Computed values

Formula, Space group, Case, Method, Remark, Calculated widest gap near the Fermi level [eV], Calculated gap between filled and empty levels [eV], observed
cotunnite HfO2, Pnma, -, SCAN0, -, 5.995, 5.995, "HfO2 (monoclinic, P21/c): band gap 5.8 eV"
trigonal Cd6S2Se3Te, P31m, "neutral cadmium vacancy (V_{Cd}) (next to 2 S, 1 Se and 1 Te), 36-atom simulation cell", r²SCAN+D3(BJ)-ATM, "doubtful: the moment doesn't fit the electron count, so bands are partly filled on this k-mesh", 1.135, 0.000, -
triclinic BiGaSe3, P-1, -, HSE06, -, 0.992, 0.992, -
trigonal Cd4Zn4S3Se5, P3m1, "copper at the zinc position (Cu_{Zn}) (site 2 of 4), 1 of 12 replaced", r²SCAN+D4, "doubtful: the moment doesn't fit the electron count, so bands are partly filled on this k-mesh", 1.068, 0.000, -